(101)-oriented α-cristobalite SiO2 with a single-silanol surface concentration of 4.9 × 10¹⁴ cm⁻², C atom (in C3H7ClSi; bonded to 2 H and 2 C) of the adsorbed product of the step O-Si(nPr)Cl2* + H → O-Si(nPr)Cl* + HCl (earlier: Si(nPr)Cl3 binds at O-H and loses Cl as HCl), θ = 0.61 nm⁻² by r2SCAN ΔSCF on r2SCAN+rVV10 geometries (remark: not checked against measurements; the product may have lower forms) => core-level C 1s binding-energy shift (relative to C bonded to 2 H and 2 C in gaseous Si(nPr)Cl3) -0.66 eV, initial-state part of the C 1s shift (relative to C bonded to 2 H and 2 C in gaseous Si(nPr)Cl3) 0.04 eV, final-state (screening) part of the C 1s shift (relative to C bonded to 2 H and 2 C in gaseous Si(nPr)Cl3) -0.70 eV
(2×2)-O/Ru(0001) (0.25 ML, hcp hollow), C atom (bonded to H, 2 C and Ru, and to Ru of the surface) of intact adsorbed Ru(EtCp)2, θ = 0.99 nm⁻² by PBEsol ΔSCF on r2SCAN+rVV10 geometries (remark: not checked against measurements) => shift in carbon 1s binding energy from that of carbon bonded to H, 2 C and Ru in gaseous bis(ethylcyclopentadienyl)ruthenium, 1.43, 1.43 and 2.18 Å from its non-hydrogen neighbors, once the adsorbate-free surface's work function is added -0.14 eV
p(2×2) asymmetric-dimer reconstruction of clean Si(100), C atom (bonded to 3 H and N; one of 3 alike) of intact adsorbed NMe3, θ = 0.85 nm⁻² by r2SCAN ΔSCF on r2SCAN+rVV10 geometries (remark: not checked against measurements) => core-level C 1s binding-energy shift (relative to C bonded to 3 H and N in gaseous NMe3) -0.03 eV, initial-state part of the C 1s shift (relative to C bonded to 3 H and N in gaseous NMe3) 2.02 eV, final-state (screening) part of the C 1s shift (relative to C bonded to 3 H and N in gaseous NMe3) -2.05 eV
SiO2 on the polar planes of SiC (4H polytype), C atom (bonded to 4 Si at 1.78 to 1.87 Å; 2.7 Å from the defect's centre; 1.6 Å into the 4H-SiC from the interface at the Si face (0001) of 4H-SiC) at interstitial H (charge -1; 0.6 Å into the amorphous SiO2 from the interface at the Si face (0001) of 4H-SiC) in a stack by PBEsol ΔSCF on HSE06 geometries (remark: atoms' shifts narrowly missed their lab check; one small model of the interface) => change in the same atom's C 1s binding energy on introducing the defect 0.07 eV, initial-state component of the C 1s CLS vs. the same atom in the defect-free cell 0.11 eV, C 1s chemical shift due to final-state effects, relative to the same atom in the defect-free system -0.04 eV
bare monoclinic-phase HfO2 (-111) substrate, C atom (bonded to H and 2 C; one of 5 alike) of intact adsorbed aniline, θ = 0.76 nm⁻² by r2SCAN ΔSCF on r2SCAN+rVV10 geometries (remark: not checked against measurements) => core-level C 1s binding-energy shift (relative to C bonded to H and 2 C in gaseous aniline, 1.39 and 1.40 Å from its heavy neighbours) 0.13 eV, initial-state part of the C 1s shift (relative to C bonded to H and 2 C in gaseous aniline, 1.39 and 1.40 Å from its heavy neighbours) 1.27 eV, final-state (screening) part of the C 1s shift (relative to C bonded to H and 2 C in gaseous aniline, 1.39 and 1.40 Å from its heavy neighbours) -1.14 eV